First-principles data

At the LAK on r2SCAN geometries level, a Zn atom (bonded to 4 O at 1.91 to 2.22 Å) in amorphous Ga-Zn mixed oxide with a molar Ga-to-Zn ratio of 1:1 (quenched sample no. 6, free of defects) (remark: such values missed their lab check; a learned potential made the glass) shows a QCC C_Q for Zn-67 of 30.5 MHz. According to LAK on r2SCAN geometries, a Zn atom (bonded to 4 O; 3.45 Å from the defect) at an O vacancy (charge 0; the missing O was bonded to 1 In and 3 Zn; nearest metals Zn at 1.6 Å, In at 1.6 Å, Zn at 2.2 Å, Zn at 2.8 Å and In at 3.3 Å) in amorphous In-Zn mixed oxide with a molar In-to-Zn ratio of 1:2 (remark: such values missed their lab check; a learned potential made the glass; it may ionize in a larger cell; the sign means little, as η is near 1) has a QCC C_Q for Zn-67 of -10.1 MHz. According to LAK on r2SCAN geometries, a Zn atom (bonded to 4 O; 3.79 Å from the defect) at an O vacancy holding one H (charge -1; as H on metal; the missing O was bonded to 1 In, 1 Ga and 2 Zn; nearest metals Ga at 1.5 Å, Zn at 1.9 Å, In at 2.0 Å, Zn at 2.7 Å and Zn at 2.8 Å) in amorphous In-Ga-Zn oxide (In:Ga:Zn = 5:1:6) (remark: such values missed their lab check; a learned potential made the glass; it may ionize in a larger cell; metals trap two of the electrons, and in HSE06 such forms are almost never as stable as charge +1) has a QCC C_Q for Zn-67 of 20.1 MHz. According to r2SCAN, a Zn atom (bonded to 4 O; 2.44 Å from the defect) at interstitial H (charge +1; as a hydroxyl; nearest metals Zn at 2.3 Å, Zn at 2.4 Å, Zn at 2.4 Å, Ga at 2.6 Å and Zn at 3.1 Å) in amorphous Ga-Zn oxide (Ga:Zn = 1:5) (remark: such values missed their lab check; a learned potential made the glass; includes a lasting rearrangement of the glass) has a QCC C_Q for Zn-67 of -26.8 MHz and an electric field gradient asymmetry parameter of 0.37. According to HSE06 on r2SCAN geometries, a Zn atom (bonded to 3 O and 1 H; to 4 O without the defect; 1.70 Å from the defect) at interstitial H (charge -1; as H on metal; nearest metals Zn at 1.7 Å, Zn at 1.7 Å, Zn at 2.6 Å, Ga at 2.7 Å and Zn at 2.7 Å) in amorphous Ga-Zn mixed oxide with a molar Ga-to-Zn ratio of 1:2 (remark: such values missed their lab check; a learned potential made the glass; usually not the lowest form at this charge) has a QCC C_Q for Zn-67 of 19.1 MHz. At the LAK on r2SCAN geometries level, a Zn atom (bonded to 5 O; to 4 O without the defect; 3.95 Å from the defect) at an O vacancy holding one H (charge +1; as H on metal; the missing O was bonded to 1 In and 3 Zn; nearest metals In at 1.8 Å, Zn at 2.1 Å, Zn at 2.2 Å, Zn at 2.2 Å and In at 3.3 Å) in amorphous In-Zn oxide (In:Zn = 1:3) (remark: such values missed their lab check; a learned potential made the glass) shows a QCC C_Q for Zn-67 of -21.7 MHz. According to HSE06 on r2SCAN geometries, a Zn atom (bonded to 5 O; to 4 O without the defect; 3.73 Å from the defect) at interstitial H (charge +1; as a hydroxyl; nearest metals Zn at 2.3 Å, Zn at 2.4 Å, Zn at 2.5 Å, Zn at 2.5 Å and Zn at 2.8 Å) in amorphous In-Zn oxide (In:Zn = 1:5) (remark: such values missed their lab check; a learned potential made the glass) has a QCC C_Q for Zn-67 of -24.6 MHz.